Compound, System, Functional, Remark, σ_max (total electron-impact ionization) [Å²], Electron kinetic energy at the ionisation cross-section peak (E_peak) [eV]
gaseous SiMe2(OSiMe3), name: dimethyl(trimethylsiloxo)silicon, binary-encounter-Bethe (BEB) theory on Hartree-Fock orbitals with an ωB97M-V threshold, not checked against measurements, 21.8, 73
gaseous SiMe3(OAc), name: (acetato)trimethylsilane, binary-encounter-Bethe (BEB) theory on Hartree-Fock orbitals with an ωB97M-V threshold, not checked against measurements, 18.5, 79
gaseous BCl2(NEtMe), name: dichloro(ethylmethylamino)borane, binary-encounter-Bethe (BEB) theory on Hartree-Fock orbitals with an ωB97M-V threshold, not checked against measurements, 17.4, 76
gaseous LaCp3, name: tris(cyclopentadienyl)lanthanum, binary-encounter-Bethe (BEB) theory on Hartree-Fock orbitals with an ωB97M-V threshold, not checked against measurements; its ionization threshold is unsure; Hartree-Fock's electronic state may differ from DFT's, 37.7, 72
gaseous Hf(NEt2)4, name: tetrakis(diethylamido)hafnium, binary-encounter-Bethe (BEB) theory on Hartree-Fock orbitals with an ωB97M-V threshold, not checked against measurements; Hartree-Fock's electronic state may differ from DFT's, 55.5, 76
gaseous BrF2, name: bromine difluoride, binary-encounter-Bethe (BEB) theory on Hartree-Fock orbitals with an ωB97M-V threshold, not checked against measurements, 5.16, 102
gaseous BBr3(OMe2), name: tribromo(dimethyl ether)boron, binary-encounter-Bethe (BEB) theory on Hartree-Fock orbitals with an ωB97M-V threshold, not checked against measurements, 20.5, 68
gaseous GaMe2(OCH2CF3), "name: dimethyl(2,2,2-trifluoroethoxo)gallium", binary-encounter-Bethe (BEB) theory on Hartree-Fock orbitals with an ωB97M-V threshold, not checked against measurements, 16.0, 94
gaseous V(SH), name: (sulfanyl)vanadium, binary-encounter-Bethe (BEB) theory on Hartree-Fock orbitals with an ωB97M-V threshold, not checked against measurements; Hartree-Fock's electronic state may differ from DFT's, 8.45, 56
gaseous RhH(OAc)2, name: bis(acetato)hydridorhodium, binary-encounter-Bethe (BEB) theory on Hartree-Fock orbitals with an ωB97M-V threshold, not checked against measurements; Hartree-Fock's electronic state may differ from DFT's, 18.4, 92
gaseous SeS2, name: selenium disulfide, binary-encounter-Bethe (BEB) theory on Hartree-Fock orbitals with an ωB97M-V threshold, not checked against measurements; its ionization threshold is unsure; spin-contaminated, 10.9, 60
gaseous TaCl3(NH2), name: amidotrichlorotantalum, binary-encounter-Bethe (BEB) theory on Hartree-Fock orbitals with an ωB97M-V threshold, not checked against measurements; Hartree-Fock's electronic state may differ from DFT's, 15.7, 72
gaseous CBr3, name: tribromomethyl radical, binary-encounter-Bethe (BEB) theory on Hartree-Fock orbitals with an ωB97M-V threshold, not checked against measurements, 13.2, 64
gaseous TaCl5(thf), name: pentachloro(tetrahydrofuran)tantalum, binary-encounter-Bethe (BEB) theory on Hartree-Fock orbitals with an ωB97M-V threshold, not checked against measurements; its ionization threshold is unsure; Hartree-Fock's electronic state may differ from DFT's, 29.1, 76
gaseous Ni(acac)2, name: bis(acetylacetonato)nickel, binary-encounter-Bethe (BEB) theory on Hartree-Fock orbitals with an ωB97M-V threshold, not checked against measurements; its ionization threshold is unsure; Hartree-Fock's electronic state may differ from DFT's; a ground state's spin is unsure; spin-contaminated, 29.1, 89
gaseous Ge(CH2tBu)Cl3, name: trichloro(neopentyl)germane, binary-encounter-Bethe (BEB) theory on Hartree-Fock orbitals with an ωB97M-V threshold, not checked against measurements, 24.1, 74
gaseous SiCl2(NH2)2, name: diaminodichlorosilane, binary-encounter-Bethe (BEB) theory on Hartree-Fock orbitals with an ωB97M-V threshold, not checked against measurements, 13.5, 74
gaseous PHMe2, name: dimethylphosphine, binary-encounter-Bethe (BEB) theory on Hartree-Fock orbitals with an ωB97M-V threshold, not checked against measurements, 9.95, 68
gaseous CdI, name: cadmium monoiodide, binary-encounter-Bethe (BEB) theory on Hartree-Fock orbitals with an ωB97M-V threshold, not checked against measurements, 10.0, 56
gaseous GaCl(PH3), name: chloro(phosphine)gallium, binary-encounter-Bethe (BEB) theory on Hartree-Fock orbitals with an ωB97M-V threshold, not checked against measurements, 11.4, 64
gaseous LiCl, name: lithium chloride, binary-encounter-Bethe (BEB) theory on Hartree-Fock orbitals with an ωB97M-V threshold, not checked against measurements, 6.19, 55
gaseous [NbCl5]2, name: niobium pentachloride dimer, binary-encounter-Bethe (BEB) theory on Hartree-Fock orbitals with an ωB97M-V threshold, not checked against measurements; Hartree-Fock's electronic state may differ from DFT's, 36.0, 74
gaseous TaO2Br, name: bromodioxotantalum, binary-encounter-Bethe (BEB) theory on Hartree-Fock orbitals with an ωB97M-V threshold, not checked against measurements; Hartree-Fock's electronic state may differ from DFT's, 10.3, 80
gaseous InMe2(GeH3), name: (germyl)dimethylindium, binary-encounter-Bethe (BEB) theory on Hartree-Fock orbitals with an ωB97M-V threshold, not checked against measurements, 14.9, 67